Crystal, Case, Theory, Remark, Result
β-Si3N4(0001) with 6.0 × 10¹⁴ cm⁻² OH and 6.0 × 10¹⁴ cm⁻² NH, "reaction N-H* + RuCp2 → N-Ru(C5H5)* + CpH (RuCp2 = bis(cyclopentadienyl)ruthenium), 1.50 nm² slab cell, gas phase at 10 Pa", transition-state theory on ωB97M-V//r²SCAN+rVV10, r2SCAN+rVV10 missed its lab check on sticking probabilities; a higher saddle may lie on the way; a lower path may exist; a structure isn't fully relaxed; the slab has a lower form; with estimated vibrations, log10 of the rate constant from the adsorbed state in s⁻¹ at 250 °C -14.6
clean W(110) surface, "reaction SiMe3(NEt2) → SiMe3* + NEt2* (SiMe3(NEt2) = (diethylamino)trimethylsilane), 1.13 nm² slab cell, gas phase at 10 Pa", transition-state theory on rev-vdW-DF2//r²SCAN+rVV10, this method missed its lab check on sticking probabilities; with estimated vibrations, log10 of the rate constant from the adsorbed state in s⁻¹ at 250 °C 4.4
clean (100)-oriented TiN surface, "reaction [C2F3O2]* + Ru(EtCp)2 → EtCp* + [C2F3O2]Ru(EtCp)* (Ru(EtCp)2 = bis(ethylcyclopentadienyl)ruthenium) at a full inhibitor layer of CF3COOH (bound by CF3COOH → C2O2F3* + ½ H2; 5.6 per nm²), 1.78 nm² slab cell, gas phase at 10 Pa", transition-state theory on rev-vdW-DF2//r²SCAN+rVV10, "not checked against measurements; from a constrained structure, not a true saddle; with estimated vibrations", log10 of the rate constant from the adsorbed state in s⁻¹ at 250 °C -64.2
amorphous HfO2 with 6.7 OH per nm², "reaction O-[C4H12NSi]* + Hf(MeCp)2Me(OMe) → O-Hf(MeCp)2(OMe)* + [C4H12NSi]Me (Hf(MeCp)2Me(OMe) = methoxo(methyl)bis(methylcyclopentadienyl)hafnium) at a full inhibitor layer of bis(dimethylamino)dimethylsilane (bound by SiMe2(NMe2)2 + H* → SiC4H12N* + C2H7N; 1.7 per nm²), 1.19 nm² cell, gas at 10 Pa", transition-state theory on optB88-vdW//r²SCAN+rVV10, "not checked against measurements; from a constrained structure, not a true saddle; one patch of a glass that a learned potential made; other bonds change too; with estimated vibrations", log10 of the rate constant from the adsorbed state in s⁻¹ at 250 °C -26.6
clean Cu(111) surface, "reaction [C6H6N]* + HfCp(NMe2)3 → NMe2* + [C6H6N]Hf(C5H5)(NMe2)2 (HfCp(NMe2)3 = (cyclopentadienyl)tris(dimethylamido)hafnium) at a full inhibitor layer of aniline (bound by aniline → C6H6N* + ½ H2; 5.4 per nm²), less one molecule per cell,, 1.48 nm² slab cell, gas phase at 10 Pa", transition-state theory on optB88-vdW//r²SCAN+rVV10, "not checked against measurements; a higher saddle may lie on the way; a surface atom is drawn up, over an unknown barrier; an inhibitor lifts off the surface, over an unknown barrier; from a constrained structure, not a true saddle; the true top may be higher; with estimated vibrations", log10 of the rate constant from the adsorbed state in s⁻¹ at 250 °C -11.5
amorphous SiO2 film surface with an areal OH density of 4.1/nm², "reaction O-H* + Si(OH)(OtBu)3 → O-Si(OtBu)3* + H2O (Si(OH)(OtBu)3 = tris(tert-butoxy)(hydroxy)silane), 1.45 nm² slab cell, gas phase at 10 Pa", transition-state theory on optB88-vdW//r²SCAN+rVV10, r2SCAN+rVV10 missed its lab check on sticking probabilities; one patch of a glass that a learned potential made; the slab has a lower form; with estimated vibrations, log10 of the rate constant from the adsorbed state in s⁻¹ at 250 °C -3.7
amorphous Ta2O5 with 4.7 OH per nm², "reaction O-H* + Hf(MeCp)2Me(OMe) → O-Hf(MeCp)2Me* + MeOH (Hf(MeCp)2Me(OMe) = methoxo(methyl)bis(methylcyclopentadienyl)hafnium), 1.27 nm² cell, gas at 10 Pa", transition-state theory on optB88-vdW//r²SCAN+rVV10, r2SCAN+rVV10 missed its lab check on sticking probabilities; one patch of a glass that a learned potential made; the adsorbed molecule has a nearly broken bond; the slab has a lower form; with estimated vibrations, log10 of the rate constant from the adsorbed state in s⁻¹ at 250 °C 6.5
bare amorphous Al2O3 surface, "reaction [C4H12NSi]* + MoCl5 → Cl* + [C4H12NSi]MoCl4* at a full inhibitor layer of (dimethylamino)trimethylsilane (bound by SiMe3(NMe2) → SiC4H12N* + CH3*; 0.9 per nm²), 1.11 nm² slab cell, gas phase at 10 Pa", transition-state theory on HSE06-D3(BJ)//r²SCAN+rVV10, "not checked against measurements; from a constrained structure, not a true saddle; one patch of a glass that a learned potential made; the true top may be higher; with estimated vibrations", log10 of the rate constant from the adsorbed state in s⁻¹ at 400 °C -0.4
clean Ru(0001) surface, "reaction HfCp(NMe2)3 → Hf(C5H5)(NMe2)2* + NMe2* (HfCp(NMe2)3 = (cyclopentadienyl)tris(dimethylamido)hafnium) at a full inhibitor layer of ethanol (bound by EtOH → C2H5O* + ½ H2; 5.7 per nm²), less one molecule per cell,, 1.57 nm² slab cell, gas phase at 10 Pa", transition-state theory on optB88-vdW//r²SCAN+rVV10, "not checked against measurements; an unconfirmed saddle; the inhibitors move aside, over an unknown barrier; with estimated vibrations", log10 of the rate constant from the adsorbed state in s⁻¹ at 250 °C -4.4
bare Mo(110), "reaction [C6H17N2Si]* + MoCp2H2 → H* + [C6H17N2Si]MoH(C5H5)2* (MoCp2H2 = bis(cyclopentadienyl)dihydridomolybdenum) at a full inhibitor layer of bis(dimethylamino)dimethylsilane (bound by SiMe2(NMe2)2 → SiC6H17N2* + ½ H2; 2.0 per nm²), 1.54 nm² cell, gas at 10 Pa", transition-state theory on optB88-vdW//r²SCAN+rVV10, "not checked against measurements; a structure isn't fully relaxed; from a constrained structure, not a true saddle; other bonds change too; with estimated vibrations", log10 of the rate constant from the adsorbed state in s⁻¹ at 250 °C -15.8
"hydroxylated monoclinic ZrO2(-111), with 4.5 bridging OH per nm²", "reaction O-[C4H12NSi]* + Ru(EtCp)2 → O-Ru(EtCp)* + [C4H12NSi]EtCp* (Ru(EtCp)2 = bis(ethylcyclopentadienyl)ruthenium) at a full inhibitor layer of bis(dimethylamino)dimethylsilane (bound by SiMe2(NMe2)2 + H* → SiC4H12N* + C2H7N; 2.3 per nm²), less one molecule per cell,, 1.33 nm² cell, gas at 10 Pa", transition-state theory on rev-vdW-DF2//r²SCAN+rVV10, "not checked against measurements; from a constrained structure, not a true saddle; with estimated vibrations", log10 of the rate constant from the adsorbed state in s⁻¹ at 250 °C -51.1
"Si(100)-2×1:Cl, with a single Cl on every dimer atom", "reaction PH2(tBu) → PH(tBu)* + H* (opening one of the surface's Si-Si bonds; PH2(tBu) = (tert-butyl)phosphine), 1.18 nm² slab cell, gas phase at 10 Pa", transition-state theory on ωB97M-V//r²SCAN+rVV10, r2SCAN+rVV10 missed its lab check on sticking probabilities; with estimated vibrations, log10 of the rate constant from the adsorbed state in s⁻¹ at 250 °C -5.4
bare TiSi2 (C54) (001), "reaction Hf(NMe2)4 → C8H23HfN4* + H* (by C-H scission; Hf(NMe2)4 = tetrakis(dimethylamido)hafnium) at a full inhibitor layer of aniline (bound by aniline → C6H6N* + H*; 4.5 per nm²), less one molecule per cell,, 1.57 nm² slab cell, gas phase at 10 Pa", transition-state theory on rev-vdW-DF2//r²SCAN+rVV10, "not checked against measurements; other bonds change too; the inhibitors move aside, over an unknown barrier; the slab has a lower form; with estimated vibrations", log10 of the rate constant from the adsorbed state in s⁻¹ at 250 °C -10.9
"Cu2O(100) with a bridging OH density of 5.6 nm⁻², as a model of the native oxide on Cu", "reaction MoCl5 → MoCl4* + Cl*, 1.43 nm² slab cell, gas phase at 10 Pa", transition-state theory on optB88-vdW//r²SCAN+rVV10, r2SCAN+rVV10 missed its lab check on sticking probabilities; a lower path may exist; a spin crossing wasn't calculated; an electron probably moves on adsorption; includes a rearrangement of the surface; with estimated vibrations, log10 of the rate constant from the adsorbed state in s⁻¹ at 250 °C 8.8